Simulation summary

With RPBE//r2SCAN+rVV10, we obtain for the reaction O-H* + O-Al(OH)2* → (O)2Al(OH)* + H2O (condensation; following O-H* + AlMe3 → O-AlMe2* + CH4 and then O-AlMe2* + H2O → O-AlMe(OH)* + CH4 and then O-AlMe(OH)* + H2O → O-Al(OH)2* + CH4; the grafted Al is bonded to one O and one OH of the surface) on amorphous SiO2 with 4.1 OH per nm² (1.45 nm² cell) (remark: not checked against measurements; one patch of a glass that a learned potential made) an activation energy of 0.61 eV, a ΔE‡_rev (adsorbed products → TS) of 0.54 eV and a largest energy rise from any state to any later state along the reaction coordinate, including product desorption of 1.23 eV.
With HSE06-D3(BJ)//r2SCAN+rVV10, we obtain for the reaction N-Zr(NH2)(NMe2)2* + NH3 → N-Zr(NH2)2(NMe2)* + HNMe2 (co-reactant's ligand exchange; following N-H* + Zr(NMe2)4 → N-Zr(NMe2)3* + HNMe2 and then N-Zr(NMe2)3* + NH3 → N-Zr(NH2)(NMe2)2* + HNMe2; the grafted Zr is bonded to one NH and one NH2 of the surface) on β-Si3N4(0001) with 6.0 NH2 and 6.0 NH per nm² (1.50 nm² cell) (remark: r2SCAN+rVV10 missed its lab check on barriers) a forward barrier from the adsorbed state of 0.86 eV, a transition state energy E_TS referenced to the non-interacting reactants of 0.27 eV, a ΔE‡_rev (adsorbed products → TS) of 0.76 eV and a largest energy rise from any state to any later state along the reaction coordinate, including product desorption of 0.92 eV.
With rev-vdW-DF2//r2SCAN+rVV10, we obtain for the etch step (*Ge)2(*SiF)GeF → the surface without it + GeF2(g) (GeF2 leaving, with its neighbour's F; once the site has reacted with 1 F2) on bare Si0.5Ge0.5(100), with buckled dimers (p(2×2)) (1.22 nm² cell) (remark: r2SCAN+rVV10 missed its lab check on barriers; for the first to leave a perfect terrace; it's only for a move to another site; one random arrangement of the alloy; other bonds change too; the saddle covers only part of the step; the saddle may be that of another motion) an energy barrier of 3.12 eV, an energy barrier for the reverse reaction, starting from an intermediate of 0.73 eV and an overall activation barrier including desorption (largest uphill energy difference from any state to a later one) of 3.87 eV.
Calculations on the reaction Si(OEt)4 → Si(OEt)3* + OEt* (dissociative adsorption) on bare Si(100) surface, p(2×2) buckled-dimer reconstruction (computational cell spanning 1.18 nm^2) with rev-vdW-DF2//r2SCAN+rVV10 (remark: r2SCAN+rVV10 missed its lab check on barriers) yield a forward barrier from the adsorbed state of 0.35 eV, a transition state energy E_TS referenced to the non-interacting reactants of -1.23 eV, a reverse barrier height of 1.31 eV and an overall energy barrier (largest rise from any state to a subsequent one) of 0.35 eV.
Calculations on the reaction GeH3Cl(g) → GeH3* + Cl* (dissociative adsorption) at the two atoms of one dimer (bare Ge and bare Ge) on Ge(001)-(2×1):H surface, apart from the reacting sites (2.56 nm² simulation cell) with HSE06-D3(BJ)//r2SCAN+rVV10 with a ωB97M-V cluster correction (remark: r2SCAN+rVV10 missed its lab check on barriers) yield an E_a (relative to the adsorbed state) of 0.63 eV, a relative energy of the transition state (zero = separated reactants) of -0.14 eV, a reverse reaction barrier of 1.97 eV and an overall energy barrier (largest rise from any state to a later one) of 0.63 eV.
Calculations on the etch step *GaF + *NH + HF(g) + H2O(g) → *GaF-F + *NH-H + H2O(g) (HF splitting its H-F bond over GaF and NH, with H2O as the proton's relay) on (10-10) face of GaN with one F adsorbed on each topmost Ga site and one H on each topmost N site (lateral cell size: 0.99 nm²) with RPBE//r2SCAN+rVV10 (remark: not checked against measurements; a higher saddle may lie on the way; the saddle covers only a later part of the step) yield a forward barrier from the adsorbed state of 2.21 eV, a transition state energy E_TS referenced to the free reactants of 1.58 eV and an overall activation barrier including desorption (largest uphill energy difference from any state to a later one) of 2.21 eV.
With RPBE//r2SCAN+rVV10, we obtain for the reaction In(CH3)3(g) + NH2* → NH(In(CH3)2)* + CH4(g) (exchange with a surface group; the two bonds swap partners) at a surface In atom on otherwise clean InN(10-10) surface (H bonded to a neighbouring N, A = 1.61 nm² per cell) (remark: not checked against measurements; other bonds change too; the surface rearranged as it relaxed) an activation energy from the start of the reaction path of 1.63 eV, a relative energy of the transition state (zero = separated reactants) of 0.77 eV and a ΔE‡_rev (adsorbed products) of 1.56 eV.
With RPBE//r2SCAN+rVV10, we obtain for the ligand transfer F* + AlCl(CH3)2 → Cl* + AlF(CH3)2, which hands Cl to a top Zn atom (originally bonded to 5 F; already with 1 Cl in place of as many F) on ZnF2(110) (1.65 nm² cell) (remark: r2SCAN+rVV10 missed its lab check on barriers; a higher saddle may lie on the way; a lower path may exist; other bonds change too) an activation energy from the initial state of 0.42 eV, an apparent activation barrier relative to the separated reactants of 0.15 eV and a barrier for the reverse step, starting from the adsorbed products of 0.05 eV.
With rev-vdW-DF2//r2SCAN+rVV10, we obtain for the ligand transfer F* + GaCl3 → Cl* + GaFCl2, which hands Cl to a top La atom (originally bonded to 9 F) on LaF3(0001) (1.33 nm² cell) (remark: r2SCAN+rVV10 missed its lab check on barriers; a higher saddle may lie on the way; a lower path may exist) an activation energy E_a, referenced to the adsorbed state of 1.11 eV, an apparent activation barrier relative to the separated reactants of -0.30 eV and a barrier for the reverse step, starting from the adsorbed products of 0.24 eV.
With RPBE//r2SCAN+rVV10, we obtain for the reaction NH3(g) + Cl* → NH2* + HCl(g) (exchange with a surface group; the molecule's H atom bonds to the surface group's Cl atom, and the rest of the molecule stays on the surface) at a surface Al atom on otherwise clean AlN(10-10) (hydrogen attached to an adjacent nitrogen atom, in-plane cell area 1.23 nm²) (remark: not checked against measurements; a higher saddle may lie on the way; the barrier may be largely the molecule's release from another site) a forward barrier from the adsorbed state of 2.80 eV, a transition state energy E_TS referenced to the non-interacting reactants of 1.26 eV, a ΔE‡_rev (adsorbed products → TS) of 0.24 eV and a largest energy rise from any state to any later state along the reaction coordinate, including product desorption of 2.89 eV.
Calculations on the reaction O-AlMe2* + O3 → O-AlMe(CH2-OOOH)* (oxidant's insertion; following O-H* + AlMe3 → O-AlMe2* + CH4; the grafted Al is bonded to one O and one OH of the surface) on hydroxylated alpha-Al2O3 (0001) surface with 15.3 bridging OH groups per square nanometre (1.37 nm² simulation cell) with RPBE//r2SCAN+rVV10 (remark: not checked against measurements; a higher saddle may lie on the way; an electron probably moves on adsorption; its electronic state is in doubt; one determinant describes ozone poorly; the surface has already gained unpaired spins) yield a reaction barrier, largest energy increase from a minimum to a saddle of 0.86 eV.
With r2SCAN+rVV10, we obtain for the etch step *Re + *O → ReO(g) (the Re is an adatom, and takes O from the terrace) on Re(0001) + 1.0 O nm⁻² (terrace) (in-plane supercell area: 1.05 nm2) (remark: not checked against measurements) an activation barrier of 1.66 eV and an E_a,rev (from an intermediate) of 0.64 eV.